DFT results

Crystal, Symmetry, Functional, Result
Cd2PdIn, F-43m, r²SCAN, mass density 9.614 g/cm³; lattice parameter a 6.755 Å; mean Cd-site bond distance (CN = 8) 2.925 Å
Al4SbPAs2, Pm, PET-OMat-S (machine-learned potential), softest optical mode frequency at q = 0 (negative if unstable) 50.98 1/cm